Calculated properties

[DFT-r2SCAN] CoSi2 in Fm-3m, #225, Ar_i defect (remark: not checked against measurements; a host atom left its site as it relaxed; may depend on the cell's size): ΔEf relative to the most stable Ar site (Co-rich limit set by E_f = 0 for a native defect) = 3.34 eV, ΔEf relative to the most stable Ar site (Si-rich limit set by E_f = 0 for a native defect) = 4.28 eV, formation energy above that of the most favorable Ar site, for chemical potentials at the middle of their allowed range = 3.81 eV